Computed values

La4H3FCl8 (space group Imm2) by DFT (r2SCAN) (remark: doubtful: it includes the strain energy of another functional's geometry) → ΔH_mix relative to LaHCl2 (P63/mmc) and LaFCl2 (P63/mmc) 2.503 meV atom⁻¹